DFT results

Li2Si6O13 (P-1, #2) by r2SCAN => ε∞ (r2SCAN) 2.22